Compound & Symmetry & Case & Theory & Remark & Result \\
\hline
Sr2Al2C2O & R-3m & (01-15) surface & r²SCAN & - & surface energy γ 0.8 J/m² \\
Mn1 O3 Ra2 & #62 & - & r2SCAN+U & - & shear modulus 32 GPa; elastic modulus (E) 83 GPa \\
Fe4 I32 Pt1 Zn11 & #1 & - & r2SCAN+rVV10 & - & compression modulus 9 GPa \\
Cs1 Rh40 Te8 & #123 & - & r2SCAN+rVV10 & - & weighted surface energy of the Wulff shape 0.43 J/m²; surface area fraction of the dominant form on the equilibrium crystal shape 83 %; flatness of the Wulff construction 9.19; elongation of the equilibrium crystal shape 1; sphericity of the Wulff shape 0.46 \\
iridium & - & - & PBEsol & - & formation energy 0.0 eV/atom \\
K2BaGe4B14N14 & P3 & (0001) surface & r²SCAN & - & surface energy γ 0.0 J/m² \\
Cu1 Mg20 Mn1 O24 & #10 & - & r2SCAN+U & - & compression modulus 155 GPa \\
N2 Th2 Zn1 & #139 & - & r²SCAN & - & net magnetization 0.0 Bohr magnetons per atom \\
YScIn14O24 & R3 & no spin & r²SCAN & - & calculated band gap 2.1 eV \\
LaZnSbO & P4/nmm & - & r2SCAN+rVV10 & - & density ρ 6.73 g/cc; energy of cohesion 4.85 eV/atom \\
Cd3 F2 O4 Si1 & #11 & Br incorporated on the O sublattice & a hydrogen-like model (on r2SCAN's band mass) & a hydrogen-like estimate & min(E$_T$ − E$_V$, E$_C$ − E$_T$) for the deepest defect level in HSE06 0.05 eV; HSE06 bromine donor ionization energy 0.05 eV \\
RaHgSe & P4/nmm & - & r2SCAN+rVV10 & - & mean atomic volume 35 Å³ per atom \\